DFT results

compound  case  method  Wiberg bond index (WBI) for the Ta-O bond to the departing group  IAO atomic charge at the Ta centre [e]  leaving-oxygen IAO charge [e]
TS of water-induced Ta–O bond cleavage in TaO(OH)<sub>2</sub>–OTaO(OH)<sub>2</sub>, a Ta<sub>2</sub>O<sub>5</sub> cluster model, in aqueous solution  6 further explicit waters, in pure water, hydrolysis; at this point: Ta-O breaks  ωB97M-V/SMD//B3LYP-D4  0.07  1.94  -0.83